RPBE//rev-vdW-DF2 run on the reaction CHOH* → CH* + OH* on Rh(100) (remark: not checked against measurements) finished: reaction energy with each species adsorbed separately = -0.76 eV
rev-vdW-DF2 on r2SCAN+rVV10 geometries run on porous organosilicate glass (SiCOH) with a CH3:Si ratio of 2:3 (Si27C18O45H54 model), reaction Si-O + CH3OH → Si-OCH3 + H-O of one molecule with one Si-O bond, at one 1.61 Å bond picked as typical, with the attacked Si bonded to 4 O, and the leaving O to 2 Si at an angle of 143° to the bond (remark: the same calculation in r2SCAN+rVV10 missed its lab check on reaction energies; the glass is a bond-switching model) finished: reaction energy relative to the gas-phase molecule and the pristine glass (negative = exothermic) = 0.14 eV
rev-vdW-DF2 run on Al(N(CH3)2)2(EtCp)* → Al(N(CH3)2)2* + (EtCp)* over RuAl(110), Al/Ru termination (remark: this method puts whole depositions too far uphill; an adsorbate's ring lies on the surface, and has nearly left its metal) finished: reaction energy with each species adsorbed separately = 0.09 eV
optB88-vdW//rev-vdW-DF2 run on reaction CNH2* → NH2* + C* on Al/Cu-terminated η2-CuAl(001) (axes b < c < a) (remark: not checked against measurements) finished: reaction energy with each species adsorbed separately = -0.98 eV
rev-vdW-DF2 run on the reaction Co(tmeda)Cl2* → Co(CH3N(CH3)CH2CHN(CH3)CH3)Cl2* + H* on Co/Si-terminated CoSi2(110), tmeda: tetramethylethylenediamine (remark: this method puts whole depositions too far uphill) finished: reaction energy with each species adsorbed separately = 0.02 eV
RPBE//rev-vdW-DF2 run on the reaction Ir(EtCp)(chd)* + O* → Ir(cyclo[C(CH2CH2)CHCHCHCH])(chd)* + OH* on Ir(100), chd: 1,3-cyclohexadiene (remark: this method puts whole depositions too far uphill; an adsorbed state has a lower form, perhaps behind a barrier; an adsorbate's ring lies on the surface, and has nearly left its metal) finished: reaction energy with each species adsorbed separately = -2.49 eV
RPBE//rev-vdW-DF2 run on decomposition of SiCl2F2* into SiCl2F* and F* over Ni/Si-terminated NiSi(010) (lattice constants ordered b < a < c) (remark: not checked against measurements) finished: reaction energy with each species adsorbed separately = -0.55 eV
RPBE//rev-vdW-DF2 run on Hf(NH2)Br2* → HfBr2* + NH2* on Hf/N-terminated HfN(100) (remark: this method puts whole depositions too far uphill) finished: reaction energy with each species adsorbed separately = 0.50 eV